First-principles data

## elemental silicon, gold at a substitutional site adjacent to aluminum at a substitutional site (Au(Si)–Al(Si)), charge +1, spin 1/2, about Cs symmetry, nucleus: Au with 3 Si at 2.42 to 2.45 Å and 1 Al at 2.56 Å, part of the defect, 2.42 Å from the atom with the most spin
HSE06 results
spin-up minus spin-down electron count in the atom's Voronoi cell: 0.148 electrons
s-orbital spin population in the atom's PAW sphere: -0.004 electrons
atomic p spin population ρp (PAW sphere): 0.081 electrons
Nd↑ − Nd↓ in the atom's PAW sphere: 0.021 electrons